Simulation summary

formula & system & theory & remark & shift of the electron barrier (positive if the effective work function rises) [eV] \\
\hline
extra O atom at an interstitial site in a stack of monoclinic ZrO$_2$(010) between TiN(001) electrodes & d = 2.0 Å from the electrode's outermost plane, interface 1, 9.2×10¹³ cm^-2 & DFT-r2SCAN & one site in one model; the defect moves or rebonds away from this site; only its sign was checked against measurements & 0.23 \\